## the reaction PO* → O* + P* on Si-terminated NbSi2(10-12)
harmonic transition-state theory on rev-vdW-DF2 results
remark: this method missed its lab check on barriers; the surface itself rearranges
common logarithm of the rate constant of the back reaction in s⁻¹ per site, at 300 °C and unit coverages: -1.9

## a single Ge adatom on Ir(111)
transition-state theory on r2SCAN+rVV10 results
remark: this method missed its lab check on barriers
jump rate per path along the easiest diffusion direction at 25 °C: 7.7e+08 s⁻¹
jump rate per path along the easiest diffusion direction at 100 °C: 3.9e+09 s⁻¹
jump rate per path along the easiest diffusion direction at 250 °C: 2.5e+10 s⁻¹
jump rate per path along the easiest diffusion direction at 400 °C: 6.8e+10 s⁻¹

## β-Si3N4(0001) with 6.0 F and 6.0 NH per nm², F atom (bonded to N of the surface) of reacted F2 (split into F (on N) and F (on Si)), adsorption density 0.67 nm⁻²
PBEsol ΔSCF on r2SCAN+rVV10 geometries results
remark: its lab check passed, but had no case like this; other products may be lower; less sure, as electrons probably drifted into a level that the hole pulls down
E$_B$(F 1s) (adsorbate-free surface E$_{vac}$ = 0, calibrated to one experimental line): 690.77 eV

## gas-phase ion-pair formation e⁻ + ZrCpMe2 → ZrMe2⁺ + Cp⁻ + e⁻
B2GP-PLYP-D3(BJ)//ωB97X-D3(BJ) results
remark: not checked against measurements
thermodynamic threshold energy at 0 K: 9.02 eV

## MeCpH adsorbed on hydroxylated α-Al2O3(0001), with 15.3 bridging OH per nm², coverage 0.73 × 10¹⁴ cm⁻², molecular state
r2SCAN+rVV10 results
remark: not checked against measurements
E$_{slab}$+ads − E$_{slab}$ − E$_{ads}$,free: -0.66 eV

## isolated neutral Ne–K atom pair, ΔE = E$_{pair}$ − ΣE_atom, lowest electronic state identified
scalar-relativistic r2SCAN results
remark: not checked against measurements
interaction energy at a separation of 0.4 Å: 911.8 eV
interaction energy at a separation of 0.45 Å: 689.8 eV
interaction energy at a separation of 0.5 Å: 515.9 eV
interaction energy at a separation of 0.6 Å: 288.0 eV
interaction energy at a separation of 0.7 Å: 168.8 eV
interaction energy at a separation of 0.8 Å: 105.3 eV

## first transition state in the aqueous cleavage of the Si-C bond of Si(CH2SiH3)2(OH)-CH2SiH3 (a cluster model of SiC or SiCO) by HF2⁻, 3 further explicit waters, etchant at 1 mol/L, associative path; at this point: Si-F forms
B3LYP-D4/C-PCM results
Si–C distance to the leaving group: 1.871 Å
magnitude of the imaginary vibrational frequency: 41 cm^-1
incipient Si–F bond length: 2.493 Å
angle between the incoming and leaving groups at the reaction center: 82 °

## 3C-SiC (F-43m) containing 1.5×10²¹ cm⁻³ of substitutional In_C (3.12% of the C sublattice), neutral dopants arranged periodically, fixed undoped r2SCAN cell, without spin-orbit interaction
LAK on r2SCAN geometries results
remark: not checked against measurements
dopant-induced VB edge shift (host-core reference): -0.275 eV
unfolded weight at the valence band edge E$_v$: 80 %
In-projected weight of the valence-band edge: 1.7 %
minority-spin VBM minus majority-spin VBM: 0.028 eV

## amorphous TiO$_2$ with 4.1 OH per 100 Å² of surface, reaction [C6H6N]* + Ru(tmm)(CO)3 → [C6H6N]Ru(tmm)(CO)2* + CO (Ru(tmm)(CO)3 = tricarbonyl(trimethylenemethane)ruthenium) at a full inhibitor layer of aniline (bound by aniline + OH* → C6H6N* + H2O; 2.7 per nm²), less one molecule per cell,, in-plane cell area 1.46 nm², pressure of the gas 10 Pa
transition-state theory on rev-vdW-DF2//r2SCAN+rVV10 results
remark: not checked against measurements; from a constrained structure, not a true saddle; one patch of a glass that a learned potential made; with estimated vibrations
log10 of the surface reaction rate constant relative to the adsorbed state, k in s⁻¹, T = 250 °C: -4.8

## gas-phase ion-pair formation e⁻ + Si(O)MeF → SiMeF⁺ + O⁻ + e⁻
PBE0-D3(BJ)//ωB97X-D3(BJ) results
remark: not checked against measurements
thermodynamic threshold energy at 0 K: 13.38 eV

## stack of HfO2/SiO2 on Si(001) (model 2), interface 2, the first interface of SiO2 with HfO2
TASK results
remark: one small model of the interface; the same calculation in HSE06 missed its lab check
valence band offset, E$_V$(a-SiO$_2$) − E$_V$(a-HfO$_2$): -0.57 eV
conduction band offset, E$_C$(a-HfO$_2$) − E$_C$(a-SiO$_2$): -2.61 eV

## the reaction 1/2 [CoCl2]2(g) + 6 SiH2I2(g) → CoSi2(s) + 3 SiI4(g) + SiCl2(g) + 6 H2(g)
rev-vdW-DF2 results
remark: this method missed its lab check, putting depositions too far uphill
reaction energy without zero-point or thermal corrections: -2.70 eV
free energy of reaction, ΔG$_r$, at 200 °C and a partial pressure of 1 bar for each gas: -4.08 eV
free energy of reaction, ΔG$_r$, at 300 °C and a partial pressure of 1 bar for each gas: -4.32 eV
free energy of reaction, ΔG$_r$, at 400 °C and a partial pressure of 1 bar for each gas: -4.58 eV